[DFT (LDA)] Fe3Co2, (0001) film, about 8 Å thick ({111} on the underlying cubic axes): DOS within ~0.2 eV of EF = 1.025 states/eV per atom, degree of spin polarisation around EF = -58.25 %, largest local spin magnetic moment μ_spin = 2.545 Bohr magnetons
[DFT-PBEsol] PtIrGeSi in Pmn2_1, (100) slab, 3.6 Å film: DOS within ~0.2 eV of EF = 0.452 states/eV per atom
[DFT-PBEsol] ordered RuP0.5Sb0.5 in Pmn2_1, (100) slab, 9.4 Å film: DOS within ~0.2 eV of EF = 0.759 states/eV per atom
[DFT (r2SCAN)] AuSn2Sb2 in Aea2 (remark: doubtful): DOS within ~0.2 eV of EF = 0.467 states/eV per atom
[DFT-PBEsol] SiWO4 in Cmmm: DOS within ~0.2 eV of EF = 0.292 states/eV per atom
[DFT-PBEsol] Ga2InAsSb2 in I-4m2, (100) surface, 11.0 Å film: DOS within ~0.2 eV of EF = 0.389 states/eV per atom
[DFT-PBEsol] Hf2TaC3 in P-3m1, (10-10) slab, 8.3 Å film: DOS within ~0.2 eV of EF = 0.332 states/eV per atom
[DFT (LDA)] orthorhombic Cu2GeSe3 in Imm2, (010) surface, 5.9 Å film: DOS within ~0.2 eV of EF = 0.268 states/eV per atom